Simulation summary

crystal; symmetry; system; functional; remark; result
Co-Ag-Al compound CoAg4Al3; R3m; neutral antisite Al on the Ag sublattice (site 1 of 4), 32-atom cell, from the pure elements; GGA-PBEsol; -; formation energy 0.1 eV
AlB2As3; I-4m2; (100) face, 3.5 Å film; HSE; doubtful: it includes the strain energy of another functional's geometry; specific surface energy 0.7 J m-2
Ag-Cu compound Ag3Cu2; R-3m; -; DFT-LDA; doubtful: it includes the strain energy of another functional's geometry; E_f 0.1 eV atom⁻¹
Mg2SeTe; R-3m; -; PBEsol+D4; -; volume 22 Å³ per atom
manganese boride (Mn3B4); Immm; (100) face, 4.4 Å film; HSE03; -; net spin moment 1.5 μ_B/atom
CsHg2TlTe3Se; P1; -; HSE; -; "E_onset (α = 10 μm⁻¹) 2.242 eV; reflectance at 589 nm 30.19 %; real refractive index (589 nm) 3.433; extinction coefficient k at 589 nm 0.143; real refractive index (193 nm) 1.739; extinction coefficient k at 193 nm 1.494"
SrCuF4; I4/mcm; neutral F vacancy, 24-atom cell; HLE17; -; "net spin magnetic moment per cell 3 μB; largest local magnetic moment (spin contribution) 0.642 μB"
Cd3ZnS3Te; Cm; (010) face, 4.1 Å film; HSE; -; E_vac − E_VBM 6.5 eV
LaOH; R-3m; (11-20) face, 10.0 Å film; HSE; -; specific surface energy 0.8 J m-2
FePt2Ni6; C2/m; -; AM05; doubtful: it includes the strain energy of another functional's geometry; E_f -0.1 eV atom⁻¹
Pd-Cu-Ga compound Pd2Cu3Ga8; Cmmm; -; PET-OMat-S (machine-learned potential); doubtful: it relaxed to a cell whose proportions differ from the given one's by over 8%; E_f -0.2 eV atom⁻¹
Pt-Au compound PtAu; P63/mmc; neutral vacancy on the Pt sublattice, 48-atom cell; r²SCAN; -; mean density of states in a window of roughly ±0.4 eV centred on EF 0.646 states/eV per atom
lanthanum aluminum germanide (La8Al2Ge); C2/m; (001) face, 6.7 Å film; DFT-LDA; doubtful: it includes the strain energy of another functional's geometry; specific surface energy 0.9 J m-2
SmTl; Pm-3m; neutral Tl vacancy, 32-atom cell, Sm-rich; GGA-PBEsol; -; formation energy 0.4 eV
BaRhPdSb2; P4/nmm; (100) surface, 4.7 Å film; HISS; -; calculated band gap 0.0 eV
scandium gold oxide (Sc3AuO); I4/mcm; neutral vacancy on the Au sublattice, 30-atom cell; GGA-PBEsol; -; mean density of states in a window of roughly ±0.4 eV centred on EF 0.602 states/eV per atom
cobalt nickel palladium silicide (Co2Ni2PdSi10); Imm2; -; PET-OMat-S (machine-learned potential); -; "polycrystalline shear modulus in the Voigt-Reuss-Hill approximation 39.44 GPa; Young's modulus (Voigt–Reuss–Hill average) 108.6 GPa; maximum zone-centre phonon frequency ω_max of the modelled cell 400.6 cm-1; mixing enthalpy with respect to Immm Co2Ni3Si10 and Immm Co2Pd3Si10 4.286 meV per atom; ν (Hill average) 0.377; aggregate compressional wave velocity VP 6.278 km s⁻¹"
SrLaAgSTe2; Cmcm; (010) surface, 21.6 Å film; BEEF-vdW; -; calculated band gap 1.0 eV
SrAlInGe2O8; P3; -; HSE; doubtful: it includes the strain energy of another functional's geometry; mixing enthalpy with respect to P-3 SrAl2Ge2O8 and P-3 SrIn2Ge2O8 28.22 meV per atom
Ca-Ag-Ga compound Ca2AgGa5; P21/m; neutral interstitial C atom, 32-atom cell; r²SCAN; -; mean density of states in a window of roughly ±0.4 eV centred on EF 0.288 states/eV per atom
D022 vanadium trialuminide; -; Co substitutional on Al (site 2 of 2), 1 in 27; GGA-PBEsol; -; "spin polarization P close to the Fermi level -11.01 %; net spin magnetic moment per cell 1.834 μB; largest local magnetic moment (spin contribution) 0.665 μB"
titanium vanadium oxide (Ti2VO6); P42/mnm; -; r²SCAN; -; largest local magnetic moment (spin contribution) 0.934 μB
Cd4ZnS4Te; R3m; Au substitutional on Cd (site 4 of 4), 1 in 16; SevenNet-l3i5 (machine-learned potential); -; substitution energy E_sub 1.9 eV
Ti6Ni7Al16; Fm-3m; neutral Al vacancy (12-fold site), 29-atom cell, from the pure elements; DFT-LDA; doubtful: it includes the strain energy of another functional's geometry; formation energy 2.5 eV
Zr-Fe-Ni compound Zr2Fe3Ni; P63/mmc; -; GGA-PBEsol; doubtful; "unit cell dimension a 4.807 angstrom; length of lattice vector c 8.137 angstrom"
NbW3CN3; P-6m2; Sb substitutional on W, 1 in 9; r2SCAN+rVV10; -; mean density of states in a window of roughly ±0.4 eV centred on EF 0.334 states/eV per atom
Ti6C3SO; C2; -; PBEsol+DMFT; -; calculated band gap 0.0 eV
manganese rhodium germanide (Mn2Rh3Ge); -; film with its surfaces parallel to the (010) planes, about 13 Å thick (on the ordered crystal's own axes); HSEsol; -; "mean density of states in a window of roughly ±0.2 eV centred on EF 0.285 states/eV per atom; spin polarization P close to the Fermi level 12.77 %; largest local magnetic moment (spin contribution) 4.384 μB"
Fe2Pt2Ni5; C2/m; (001) surface, 12.5 Å film; r²SCAN; -; "average distance from each atom to its closest neighbor 2.469 angstrom; height difference between the highest and lowest nuclei in the film 10.41 angstrom; shortest interatomic contact 2.422 angstrom"
Mn3WO6; R3; neutral O vacancy (site 2 of 2), 40-atom cell; evGW@r2SCAN; -; "calculated largest spacing between adjacent energy levels near the Fermi level 2.611 eV; calculated energy of the lowest unoccupied state relative to the highest occupied state 2.611 eV"
zirconium vanadium silicide (Zr2VSi2); P4/mbm; -; MACE-MPA-0 (machine-learned potential); -; "elastic constant C44 128.5 GPa; ν (Hill average) 0.267; aggregate compressional wave velocity VP 6.608 km s⁻¹; transverse acoustic velocity vT in polycrystalline form 3.724 km s⁻¹; Debye temperature from elastic constants 480.1 K"
hafnium germanide (Hf2Ge); I4/mcm; Cd substitutional on Ge, 1 in 8; PET-OMat-S (machine-learned potential); -; substitution energy E_sub 2.5 eV